Computed values

Task: estimate the DD-PBE0 on HSE06 geometries result for the Mg-vacancy pair (Mg(Ti)–V(O)) in rutile titanium dioxide (spin-1/2 center with charge -1 and roughly C1 symmetry).
Answer: net spin magnetization summed over all Mg sites 0.00 electrons, net spin magnetization summed over all O sites 0.04 electrons and net spin magnetization summed over all Ti sites 0.96 electrons

Q: What does HSE give for Sc on Mg's site next to Ti on Mg's site in MgO [Fm-3m] (charge +1, spin 1, about C2v symmetry)?
A: The net spin magnetization summed over all Mg sites is 0.04 electrons, the net spin magnetization summed over all O sites is 0.27 electrons, the net spin magnetization summed over all Sc sites is 0.12 electrons and the net spin magnetization summed over all Ti sites is 1.56 electrons.